DFT results

Compound	Space group	Case	Theory	Remark	Result
hexagonal ordered Hf₀.₅Ti₀.₅N	P6₃/mmc	neutral nitrogen self-interstitial, 32 atoms per supercell, pure elements as reference	r²SCAN	-	defect formation energy 3.70 eV
hexagonal InGaO3	P63/mmc	Al substituting for In, 1 in 8	r²SCAN	-	substitution energy -2.82 eV
tetragonal Ba₂S	P4/nmm	neutral barium monovacancy (5-fold site), S-rich environment, 24 atoms per supercell	r²SCAN	-	defect formation energy -0.30 eV
trigonal La₃PSe₂	P-3m1	-	revTPSS	-	density of states within about 0.4 eV of the Fermi level 0.509 states/eV per atom
orthorhombic AgAu₂	Pnma	neutral gold monovacancy (site 2 of 2), Au-rich environment, 24 atoms per supercell	HSE	doubtful: it includes the strain energy of another functional's geometry	defect formation energy 0.75 eV
(110) tetragonal Au₅HfZn₄ surface	P4/mmm	4.4 Å slab	r²SCAN	-	work function 4.34 eV
(100) orthorhombic BiIrS surface	Pca2₁	6.1 Å slab	r²SCAN	-	calculated band gap 0.30 eV
(100) tetragonal BrCs₂N₃ surface	P4/mbm	6.3 Å slab	GGA-PBEsol	-	electron affinity 1.15 eV
TiNbSb	P4/nmm	-	GGA-PBEsol	-	energy of formation -0.36 eV/atom
Ta2CN	P-6m2	-	r2SCAN+SOC	doubtful: it includes the strain energy of another functional's geometry	energy of formation -0.83 eV/atom
(110) tetragonal CrSi surface	P4/nmm	10.6 Å slab	HSE	-	density of states within about 0.2 eV of the Fermi level 0.345 states/eV per atom
orthorhombic IrSiTa	Pnma	neutral iridium-on-silicon antisite, 24 atoms per supercell, pure elements as reference	BLYP	doubtful: it includes the strain energy of another functional's geometry	defect formation energy 2.09 eV